Relaxed structures from a DFT study of the etch step (*N)3Si(NH2) + HF(g) + H2O(g) → (*N)2SiF(NH2) + *NH + H2O(g) (HF breaking the Si-N back bond, with H2O as the proton's relay) on amorphous Si3N4 with 4.3 NH2 and 4.3 NH per nm²

They can include metastable forms, forms that only their symmetry keeps from distorting, and reference structures, such as a clean host or a free molecule. Many lattices were held, and may come from another functional. Learned potentials proposed many of the starting structures, and made any amorphous part.

A slab (1 F, 31 H, 46 N, 1 O and 31 Si atoms), relaxed in r2SCAN+rVV10 with the first 39 atoms held:
110
Lattice="10.7284 0 0 0.5929 10.8538 0 0 0 25" pbc="T T F"
H 2.188 4.547 6
H 5.754 2.33 6.18
H 10.494 4.261 6.169
H 3.997 7.335 6.398
H 6.981 8.052 6.418
H 3.483 2.948 6.589
H 6.258 10.457 6.727
H 5.228 4.859 6.786
Si 1.007 4.577 6.898
H 1.956 8.568 7.009
H 10.335 1.802 7.179
N 3.734 6.919 7.282
Si 5.192 1.868 7.478
N 3.711 2.662 7.536
N 8.811 6.255 7.483
H 2.967 10.382 7.474
N 5.474 0.144 7.553
H 8.732 0.884 7.606
H 11.187 8.916 7.608
N 0.959 6.191 7.706
Si 7.428 7.49 7.714
N 8.138 0.096 7.828
Si 4.791 5.75 7.882
Si 2.231 7.385 7.867
N 10.335 8.554 8.019
N 1.193 3.546 8.275
Si 10.277 6.88 8.401
N 3.258 10.443 8.433
Si 10.619 2.415 8.501
N 6.178 6.616 8.522
Si 6.697 0.455 8.707
N 6.376 2.136 8.839
Si 2.889 3.427 8.774
Si 9.291 9.658 8.783
Si 8.696 4.95 8.914
N 7.897 8.588 8.904
N 9.094 3.269 8.985
N 3.942 4.813 9.137
N 2.371 7.853 9.543
Si 2.256 0.792 9.618
N 0.534 1.135 9.561
Si 3.488 9.262 9.63
Si 7.496 3.03 9.84
N 9.805 5.96 9.787
N 7.275 4.742 9.892
N 3.063 2.265 10.004
N 4.979 8.626 10.001
Si 6.638 8.914 10.041
Si 6.424 6.203 10.216
N 7.099 10.529 10.342
N 9.641 10.514 10.319
Si 3.927 5.102 10.821
N 3.423 10.559 10.808
Si 10.521 0.264 10.899
Si 1.96 7.08 11.099
N 7.044 7.585 11.096
N 5.011 6.291 11.242
N 2.298 5.352 11.259
Si 10.031 5.753 11.45
N 7.794 2.464 11.459
Si 8.417 10.327 11.513
Si 3.671 2.449 11.613
N 4.638 3.799 11.601
Si 4.692 7.946 11.621
N 0.957 9.679 11.612
N 10.531 4.117 11.832
N 11.11 7.053 11.767
N 3.025 8 12.14
N 4.742 1.268 12.236
N 10.492 1.363 12.264
Si 9.426 2.769 12.282
Si 1.46 4.259 12.341
Si 4.376 10.707 12.264
Si 10.628 8.577 12.432
N 8.95 8.851 12.383
H 5.061 4.038 12.496
N 8.737 6.025 12.528
Si 6.455 1.778 12.558
N 2.247 2.72 12.609
Si 7.901 7.497 12.556
N 5.257 9.279 12.588
Si 2.138 9.372 12.841
N 7.382 0.382 12.892
Si 1.264 1.405 13.234
H 8.573 5.3 13.223
N 2.934 10.842 13.308
H 5.75 9.118 13.463
H 7.884 10.687 13.735
N 6.215 2.849 13.849
N 9.011 3.216 13.906
N 1.591 5.061 13.925
H 1.059 5.929 13.944
N 0.855 8.82 13.879
N 6.974 7.595 14.015
H 6.875 3.561 14.117
H 2.982 5.447 14.214
H 6.229 6.917 14.156
H 8.448 2.53 14.399
H 3.26 2.929 14.418
H 9.87 3.318 14.443
H 5.4 2.779 14.452
F 3.967 5.63 14.473
H 1.278 4.468 14.692
H 0.957 8.193 14.664
N 0.795 1.896 14.821
H 7.518 7.658 14.867
H 0.079 1.312 15.24
O 3.629 3.026 15.314
H 3.848 3.973 15.338
H 1.578 1.965 15.467

A slab (28 H, 46 N and 31 Si atoms), relaxed in r2SCAN+rVV10 with the first 39 atoms held:
105
Lattice="10.7284 0 0 0.5929 10.8538 0 0 0 25" pbc="T T F"
H 2.188 4.547 6
H 5.754 2.33 6.18
H 10.494 4.261 6.169
H 3.997 7.335 6.398
H 6.981 8.052 6.418
H 3.483 2.948 6.589
H 6.258 10.457 6.727
H 5.228 4.859 6.786
Si 1.007 4.577 6.898
H 1.956 8.568 7.009
H 10.335 1.802 7.179
N 3.734 6.919 7.282
Si 5.192 1.868 7.478
N 3.711 2.662 7.536
N 8.811 6.255 7.483
H 2.967 10.382 7.474
N 5.474 0.144 7.553
H 8.732 0.884 7.606
H 11.187 8.916 7.608
N 0.959 6.191 7.706
Si 7.428 7.49 7.714
N 8.138 0.096 7.828
Si 4.791 5.75 7.882
Si 2.231 7.385 7.867
N 10.335 8.554 8.019
N 1.193 3.546 8.275
Si 10.277 6.88 8.401
N 3.258 10.443 8.433
Si 10.619 2.415 8.501
N 6.178 6.616 8.522
Si 6.697 0.455 8.707
N 6.376 2.136 8.839
Si 2.889 3.427 8.774
Si 9.291 9.658 8.783
Si 8.696 4.95 8.914
N 7.897 8.588 8.904
N 9.094 3.269 8.985
N 3.942 4.813 9.137
N 2.371 7.853 9.543
Si 2.261 0.794 9.618
N 0.538 1.135 9.56
Si 3.487 9.26 9.627
Si 7.497 3.029 9.836
N 9.798 5.967 9.784
N 7.272 4.739 9.889
N 3.067 2.265 10.006
N 4.98 8.623 9.997
Si 6.639 8.915 10.039
Si 6.424 6.198 10.215
N 7.1 10.53 10.343
N 9.644 10.519 10.315
Si 3.917 5.095 10.824
N 3.43 10.557 10.806
Si 10.524 0.268 10.897
Si 1.963 7.065 11.099
N 7.038 7.588 11.097
N 5.012 6.282 11.247
N 2.291 5.341 11.267
Si 10.035 5.743 11.442
N 7.792 2.458 11.456
Si 8.423 10.338 11.51
Si 3.644 2.451 11.634
N 4.624 3.793 11.604
Si 4.7 7.942 11.612
N 0.966 9.681 11.608
N 10.527 4.11 11.794
N 11.109 7.051 11.758
N 3.033 7.988 12.145
N 4.74 1.272 12.246
N 10.48 1.356 12.267
Si 9.441 2.778 12.272
Si 4.383 10.704 12.259
Si 1.445 4.259 12.392
Si 10.637 8.575 12.419
N 8.959 8.862 12.372
Si 6.454 1.778 12.538
H 5.097 4.014 12.478
N 8.721 6.016 12.502
Si 7.922 7.504 12.539
N 2.218 2.701 12.609
N 5.267 9.275 12.582
Si 2.145 9.366 12.837
N 7.385 0.39 12.899
Si 1.263 1.387 13.24
H 8.61 5.333 13.246
N 2.951 10.826 13.312
H 5.765 9.11 13.452
H 7.844 10.666 13.718
N 6.216 2.897 13.812
N 9.049 3.237 13.906
N 0.858 8.813 13.873
N 1.395 4.962 13.969
H 1.46 5.969 14.027
N 7.042 7.633 14.035
H 6.993 3.44 14.165
H 6.423 6.862 14.261
H 9.889 3.594 14.361
H 8.697 2.476 14.477
H 5.473 2.743 14.476
H 0.948 8.148 14.628
H 1.949 4.518 14.686
H 7.635 7.81 14.837
N 0.764 1.734 14.854
H 10.652 1.241 15.13
H 1.482 1.525 15.538

A slab (1 F, 31 H, 46 N, 1 O and 31 Si atoms), relaxed in r2SCAN+rVV10 with the first 39 atoms held:
110
Lattice="10.7284 0 0 0.5929 10.8538 0 0 0 25" pbc="T T F"
H 2.188 4.547 6
H 5.754 2.33 6.18
H 10.494 4.261 6.169
H 3.997 7.335 6.398
H 6.981 8.052 6.418
H 3.483 2.948 6.589
H 6.258 10.457 6.727
H 5.228 4.859 6.786
Si 1.007 4.577 6.898
H 1.956 8.568 7.009
H 10.335 1.802 7.179
N 3.734 6.919 7.282
Si 5.192 1.868 7.478
N 3.711 2.662 7.536
N 8.811 6.255 7.483
H 2.967 10.382 7.474
N 5.474 0.144 7.553
H 8.732 0.884 7.606
H 11.187 8.916 7.608
N 0.959 6.191 7.706
Si 7.428 7.49 7.714
N 8.138 0.096 7.828
Si 4.791 5.75 7.882
Si 2.231 7.385 7.867
N 10.335 8.554 8.019
N 1.193 3.546 8.275
Si 10.277 6.88 8.401
N 3.258 10.443 8.433
Si 10.619 2.415 8.501
N 6.178 6.616 8.522
Si 6.697 0.455 8.707
N 6.376 2.136 8.839
Si 2.889 3.427 8.774
Si 9.291 9.658 8.783
Si 8.696 4.95 8.914
N 7.897 8.588 8.904
N 9.094 3.269 8.985
N 3.942 4.813 9.137
N 2.371 7.853 9.543
Si 2.259 0.793 9.617
N 0.537 1.139 9.565
Si 3.487 9.261 9.629
Si 7.494 3.032 9.839
N 9.803 5.964 9.787
N 7.274 4.744 9.89
N 3.08 2.258 9.995
N 4.979 8.625 9.999
Si 6.637 8.915 10.04
Si 6.424 6.203 10.217
N 7.097 10.531 10.341
N 9.64 10.514 10.317
Si 3.928 5.096 10.823
N 3.423 10.557 10.809
Si 10.518 0.266 10.899
Si 1.961 7.08 11.101
N 7.04 7.589 11.099
N 5.009 6.29 11.243
N 2.299 5.353 11.266
Si 10.028 5.754 11.449
N 7.785 2.47 11.46
Si 8.415 10.328 11.513
Si 3.663 2.45 11.615
N 4.639 3.796 11.607
Si 4.695 7.946 11.619
N 0.96 9.681 11.612
N 10.523 4.117 11.82
N 11.11 7.054 11.769
N 3.027 7.998 12.145
N 4.734 1.272 12.258
N 10.474 1.36 12.266
Si 9.417 2.772 12.283
Si 1.451 4.243 12.322
Si 4.374 10.706 12.263
Si 10.63 8.579 12.43
N 8.953 8.855 12.381
H 4.988 4.049 12.531
N 8.726 6.02 12.519
Si 6.454 1.786 12.556
N 2.221 2.706 12.563
Si 7.907 7.501 12.555
N 5.253 9.279 12.589
Si 2.139 9.376 12.845
N 7.368 0.38 12.887
Si 1.255 1.415 13.226
H 8.601 5.312 13.238
N 2.934 10.848 13.315
H 5.768 9.12 13.451
H 7.897 10.7 13.742
N 6.252 2.859 13.85
N 9.02 3.234 13.905
N 1.581 5.007 13.929
H 1.194 5.948 13.939
N 0.854 8.824 13.879
H 6.874 3.627 14.039
N 6.999 7.615 14.024
H 6.311 6.892 14.214
H 2.934 5.046 14.262
H 8.412 2.587 14.397
H 9.883 3.286 14.444
H 5.511 2.761 14.532
F 3.965 4.955 14.514
H 1.13 4.454 14.657
H 0.944 8.209 14.675
N 0.796 1.921 14.812
H 3.657 1.851 14.758
H 7.55 7.765 14.861
H 3.746 3.33 15.18
H 0.092 1.337 15.252
H 1.596 2.002 15.439
O 3.727 2.419 15.537

A slab (28 H, 46 N and 31 Si atoms), relaxed in r2SCAN+rVV10 with the first 39 atoms held:
105
Lattice="10.7284 0 0 0.5929 10.8538 0 0 0 25" pbc="T T F"
H 2.188 4.547 6
H 5.754 2.33 6.18
H 10.494 4.261 6.169
H 3.997 7.335 6.398
H 6.981 8.052 6.418
H 3.483 2.948 6.589
H 6.258 10.457 6.727
H 5.228 4.859 6.786
Si 1.007 4.577 6.898
H 1.956 8.568 7.009
H 10.335 1.802 7.179
N 3.734 6.919 7.282
Si 5.192 1.868 7.478
N 3.711 2.662 7.536
N 8.811 6.255 7.483
H 2.967 10.382 7.474
N 5.474 0.144 7.553
H 8.732 0.884 7.606
H 11.187 8.916 7.608
N 0.959 6.191 7.706
Si 7.428 7.49 7.714
N 8.138 0.096 7.828
Si 4.791 5.75 7.882
Si 2.231 7.385 7.867
N 10.335 8.554 8.019
N 1.193 3.546 8.275
Si 10.277 6.88 8.401
N 3.258 10.443 8.433
Si 10.619 2.415 8.501
N 6.178 6.616 8.522
Si 6.697 0.455 8.707
N 6.376 2.136 8.839
Si 2.889 3.427 8.774
Si 9.291 9.658 8.783
Si 8.696 4.95 8.914
N 7.897 8.588 8.904
N 9.094 3.269 8.985
N 3.942 4.813 9.137
N 2.371 7.853 9.543
Si 2.26 0.794 9.617
N 0.538 1.138 9.562
Si 3.486 9.261 9.628
Si 7.495 3.03 9.838
N 9.803 5.96 9.788
N 7.273 4.741 9.891
N 3.076 2.26 9.996
N 4.979 8.625 9.998
Si 6.638 8.916 10.039
Si 6.423 6.2 10.216
N 7.1 10.531 10.343
N 9.642 10.52 10.315
Si 3.916 5.1 10.822
N 3.425 10.558 10.808
Si 10.522 0.268 10.897
Si 1.96 7.07 11.1
N 7.038 7.588 11.097
N 5.011 6.285 11.249
N 2.291 5.348 11.264
N 7.787 2.461 11.458
Si 10.039 5.742 11.45
Si 8.421 10.339 11.51
Si 3.652 2.449 11.619
N 4.63 3.794 11.594
Si 4.696 7.945 11.614
N 0.963 9.683 11.607
N 10.531 4.113 11.833
N 11.107 7.057 11.758
N 3.03 7.995 12.142
N 4.739 1.269 12.238
N 10.477 1.354 12.269
Si 9.432 2.775 12.277
Si 4.376 10.705 12.262
Si 1.47 4.263 12.395
Si 10.634 8.578 12.419
N 8.957 8.863 12.373
Si 6.446 1.776 12.543
H 5.078 4.032 12.473
N 8.727 6.022 12.513
Si 7.919 7.507 12.541
N 2.222 2.694 12.576
N 5.26 9.277 12.586
Si 2.141 9.369 12.836
N 7.381 0.39 12.898
Si 1.267 1.4 13.221
H 8.588 5.32 13.234
N 2.941 10.832 13.315
H 5.773 9.12 13.449
H 7.846 10.673 13.723
N 6.193 2.852 13.846
N 9 3.201 13.908
N 1.627 4.985 13.95
N 0.854 8.818 13.874
H 1.337 5.948 14.047
N 7.033 7.64 14.032
H 6.893 3.498 14.178
H 6.37 6.902 14.241
H 8.536 2.449 14.41
H 5.335 2.834 14.373
H 9.85 3.409 14.428
H 0.953 8.156 14.63
H 1.348 4.429 14.748
N 0.785 1.842 14.827
H 7.622 7.78 14.844
H 10.748 1.28 15.184
H 1.553 1.764 15.486

A slab (28 H, 46 N and 31 Si atoms), relaxed in r2SCAN+rVV10 with the first 39 atoms held:
105
Lattice="10.7284 0 0 0.5929 10.8538 0 0 0 25" pbc="T T F"
H 2.188 4.547 6
H 5.754 2.33 6.18
H 10.494 4.261 6.169
H 3.997 7.335 6.398
H 6.981 8.052 6.418
H 3.483 2.948 6.589
H 6.258 10.457 6.727
H 5.228 4.859 6.786
Si 1.007 4.577 6.898
H 1.956 8.568 7.009
H 10.335 1.802 7.179
N 3.734 6.919 7.282
Si 5.192 1.868 7.478
N 3.711 2.662 7.536
N 8.811 6.255 7.483
H 2.967 10.382 7.474
N 5.474 0.144 7.553
H 8.732 0.884 7.606
H 11.187 8.916 7.608
N 0.959 6.191 7.706
Si 7.428 7.49 7.714
N 8.138 0.096 7.828
Si 4.791 5.75 7.882
Si 2.231 7.385 7.867
N 10.335 8.554 8.019
N 1.193 3.546 8.275
Si 10.277 6.88 8.401
N 3.258 10.443 8.433
Si 10.619 2.415 8.501
N 6.178 6.616 8.522
Si 6.697 0.455 8.707
N 6.376 2.136 8.839
Si 2.889 3.427 8.774
Si 9.291 9.658 8.783
Si 8.696 4.95 8.914
N 7.897 8.588 8.904
N 9.094 3.269 8.985
N 3.942 4.813 9.137
N 2.371 7.853 9.543
Si 2.262 0.795 9.617
N 0.541 1.136 9.557
Si 3.484 9.262 9.63
Si 7.498 3.028 9.839
N 9.796 5.969 9.783
N 7.277 4.741 9.898
N 3.08 2.26 9.997
N 4.979 8.625 9.996
Si 6.637 8.919 10.038
Si 6.422 6.2 10.215
N 7.102 10.531 10.344
N 9.648 10.521 10.315
Si 3.924 5.09 10.826
N 3.425 10.559 10.811
Si 10.532 0.267 10.899
Si 1.965 7.062 11.102
N 7.032 7.591 11.099
N 5.012 6.283 11.249
N 2.299 5.337 11.283
Si 10.029 5.747 11.439
N 7.794 2.455 11.458
Si 8.427 10.337 11.508
Si 3.654 2.449 11.623
N 4.641 3.788 11.599
Si 4.701 7.945 11.612
N 0.965 9.675 11.606
N 10.507 4.113 11.787
N 11.108 7.047 11.753
N 3.035 7.986 12.143
N 4.738 1.269 12.252
N 10.501 1.356 12.264
Si 9.446 2.756 12.274
Si 4.373 10.705 12.27
Si 1.426 4.236 12.364
Si 10.637 8.57 12.418
N 8.961 8.858 12.368
Si 6.456 1.77 12.546
H 5.118 4.001 12.473
N 8.743 6.037 12.53
Si 7.916 7.514 12.541
N 2.22 2.704 12.575
N 5.258 9.277 12.587
Si 2.139 9.358 12.837
N 7.389 0.383 12.897
H 8.482 5.292 13.165
Si 1.281 1.392 13.266
N 2.937 10.817 13.325
H 5.78 9.127 13.445
H 7.895 10.677 13.734
N 6.229 2.897 13.819
N 9.083 3.187 13.923
N 0.859 8.793 13.869
N 1.294 4.846 13.994
H 0.916 5.787 14.049
N 7.019 7.635 14.027
H 7.066 3.318 14.21
H 6.333 6.907 14.199
H 9.846 3.749 14.296
H 8.984 2.379 14.532
H 5.512 2.698 14.502
H 2.163 4.824 14.518
H 0.963 8.127 14.621
H 7.611 7.709 14.846
N 0.86 1.681 14.905
H 0.814 2.646 15.206
H 1.39 1.129 15.564

A slab (28 H, 46 N and 31 Si atoms), relaxed in r2SCAN+rVV10 with the first 39 atoms held:
105
Lattice="10.7284 0 0 0.5929 10.8538 0 0 0 25" pbc="T T F"
H 2.188 4.547 6
H 5.754 2.33 6.18
H 10.494 4.261 6.169
H 3.997 7.335 6.398
H 6.981 8.052 6.418
H 3.483 2.948 6.589
H 6.258 10.457 6.727
H 5.228 4.859 6.786
Si 1.007 4.577 6.898
H 1.956 8.568 7.009
H 10.335 1.802 7.179
N 3.734 6.919 7.282
Si 5.192 1.868 7.478
N 3.711 2.662 7.536
N 8.811 6.255 7.483
H 2.967 10.382 7.474
N 5.474 0.144 7.553
H 8.732 0.884 7.606
H 11.187 8.916 7.608
N 0.959 6.191 7.706
Si 7.428 7.49 7.714
N 8.138 0.096 7.828
Si 4.791 5.75 7.882
Si 2.231 7.385 7.867
N 10.335 8.554 8.019
N 1.193 3.546 8.275
Si 10.277 6.88 8.401
N 3.258 10.443 8.433
Si 10.619 2.415 8.501
N 6.178 6.616 8.522
Si 6.697 0.455 8.707
N 6.376 2.136 8.839
Si 2.889 3.427 8.774
Si 9.291 9.658 8.783
Si 8.696 4.95 8.914
N 7.897 8.588 8.904
N 9.094 3.269 8.985
N 3.942 4.813 9.137
N 2.371 7.853 9.543
Si 2.256 0.796 9.613
N 0.537 1.14 9.561
Si 3.473 9.263 9.64
Si 7.495 3.031 9.846
N 9.789 5.978 9.784
N 7.279 4.751 9.906
N 3.077 2.26 9.994
N 4.975 8.64 9.989
Si 6.623 8.931 10.008
Si 6.404 6.204 10.217
N 7.102 10.533 10.341
N 9.652 10.52 10.302
Si 3.924 5.076 10.827
N 3.397 10.565 10.815
Si 10.53 0.263 10.899
Si 2.002 7.067 11.114
N 6.94 7.64 11.145
N 4.995 6.275 11.228
N 2.309 5.333 11.294
Si 10.041 5.755 11.438
N 7.784 2.456 11.466
Si 8.436 10.293 11.485
Si 3.645 2.44 11.622
N 4.643 3.773 11.604
Si 4.781 7.949 11.629
N 0.96 9.67 11.61
N 10.506 4.113 11.774
N 0.41 7.035 11.754
N 3.078 8.014 12.142
N 4.72 1.247 12.239
N 10.472 1.351 12.269
Si 9.438 2.767 12.267
N 8.971 8.815 12.306
Si 4.325 10.701 12.286
Si 1.423 4.234 12.364
Si 10.643 8.55 12.406
Si 6.435 1.735 12.535
H 5.105 4.001 12.482
N 8.762 6.048 12.54
N 2.205 2.693 12.57
Si 7.893 7.497 12.563
N 5.223 9.285 12.693
Si 2.132 9.347 12.846
H 6.187 9.579 12.838
N 7.265 0.264 12.862
H 8.391 5.255 13.052
Si 1.257 1.391 13.269
N 2.904 10.818 13.336
H 7.658 0.033 13.763
N 6.246 2.814 13.84
N 9.076 3.219 13.91
N 0.848 8.776 13.868
N 1.28 4.832 13.996
N 6.97 7.422 13.997
H 0.895 5.77 14.056
H 7.053 3.317 14.191
H 6.222 8.057 14.229
H 9.832 3.799 14.27
H 8.977 2.435 14.548
H 5.518 2.653 14.519
H 2.147 4.814 14.523
H 0.949 8.106 14.617
H 7.405 7.026 14.816
N 0.823 1.687 14.903
H 0.775 2.656 15.193
H 1.363 1.148 15.567

A slab (1 F, 31 H, 46 N, 1 O and 31 Si atoms), relaxed in r2SCAN+rVV10 with the first 39 atoms held:
110
Lattice="10.7284 0 0 0.5929 10.8538 0 0 0 25" pbc="T T F"
H 2.188 4.547 6
H 5.754 2.33 6.18
H 10.494 4.261 6.169
H 3.997 7.335 6.398
H 6.981 8.052 6.418
H 3.483 2.948 6.589
H 6.258 10.457 6.727
H 5.228 4.859 6.786
Si 1.007 4.577 6.898
H 1.956 8.568 7.009
H 10.335 1.802 7.179
N 3.734 6.919 7.282
Si 5.192 1.868 7.478
N 3.711 2.662 7.536
N 8.811 6.255 7.483
H 2.967 10.382 7.474
N 5.474 0.144 7.553
H 8.732 0.884 7.606
H 11.187 8.916 7.608
N 0.959 6.191 7.706
Si 7.428 7.49 7.714
N 8.138 0.096 7.828
Si 4.791 5.75 7.882
Si 2.231 7.385 7.867
N 10.335 8.554 8.019
N 1.193 3.546 8.275
Si 10.277 6.88 8.401
N 3.258 10.443 8.433
Si 10.619 2.415 8.501
N 6.178 6.616 8.522
Si 6.697 0.455 8.707
N 6.376 2.136 8.839
Si 2.889 3.427 8.774
Si 9.291 9.658 8.783
Si 8.696 4.95 8.914
N 7.897 8.588 8.904
N 9.094 3.269 8.985
N 3.942 4.813 9.137
N 2.371 7.853 9.543
Si 2.258 0.793 9.619
N 0.536 1.143 9.572
Si 3.485 9.263 9.63
Si 7.492 3.033 9.844
N 9.806 5.961 9.789
N 7.274 4.745 9.891
N 3.086 2.258 9.99
N 4.976 8.629 10.002
Si 6.636 8.914 10.04
Si 6.422 6.204 10.216
N 7.098 10.528 10.339
N 9.638 10.517 10.321
Si 3.93 5.098 10.82
N 3.412 10.555 10.811
Si 10.516 0.27 10.908
Si 1.956 7.082 11.096
N 7.041 7.587 11.096
N 2.294 5.352 11.246
N 5.006 6.294 11.237
N 7.778 2.476 11.47
Si 10.022 5.756 11.452
Si 8.412 10.325 11.513
Si 3.673 2.449 11.608
N 4.642 3.804 11.625
Si 4.687 7.947 11.621
N 0.95 9.678 11.615
N 10.517 4.119 11.839
N 11.108 7.05 11.777
N 3.019 7.997 12.143
N 4.736 1.26 12.223
N 10.479 1.362 12.283
Si 9.407 2.765 12.301
Si 1.454 4.228 12.277
Si 4.366 10.707 12.267
Si 10.623 8.576 12.435
N 8.945 8.85 12.389
N 2.226 2.71 12.543
N 8.728 6.024 12.529
Si 6.438 1.776 12.562
H 4.891 4.108 12.567
Si 7.895 7.497 12.557
N 5.247 9.277 12.591
Si 2.132 9.375 12.843
N 7.367 0.379 12.884
Si 1.274 1.424 13.233
H 8.58 5.299 13.228
N 2.924 10.843 13.314
H 5.747 9.117 13.461
H 7.917 10.711 13.747
N 6.206 2.761 13.933
N 8.992 3.234 13.913
N 1.624 5.027 13.903
H 1.169 5.939 13.915
N 0.851 8.817 13.883
N 6.963 7.585 14.015
H 6.686 3.637 14.069
H 2.784 5.169 14.106
H 6.242 6.88 14.157
F 4.034 5.189 14.319
H 8.325 2.636 14.391
H 5.302 2.744 14.394
H 9.842 3.249 14.475
H 1.244 4.441 14.648
H 0.948 8.195 14.672
N 0.869 1.996 14.811
H 7.505 7.671 14.866
H 0.254 1.392 15.345
H 3.818 3.927 15.255
H 1.72 2.171 15.351
O 3.6 3.07 15.714
H 3.991 3.142 16.589
